First-principles data

Calculations on Al2TiBr8 in Pnnm, #58 with r2SCAN+U+rVV10 yield a formation energy from the elements of -1.31 eV atom⁻¹.
Calculations on magnesium dimolybdate (MgMo2O7) in P2_1, #4 with DFT-r2SCAN yield a formation energy from the elements of -2.22 eV atom⁻¹.